Calculated properties

formula & symmetry & theory & density of states within about 0.4 eV of the Fermi level [states/eV per atom] & largest spin moment on one atom [μB] \\
\hline
L10 IrMn & P4/mmm & r2SCAN & 1.111 & 3.436 \\